First-principles data

A film with its surfaces parallel to the (10-10) planes of In2Sr (about 9 Å thick, with magnesium in place of the outermost indium) was studied in DFT (PBEsol), where its workfunction equals 3.65 eV.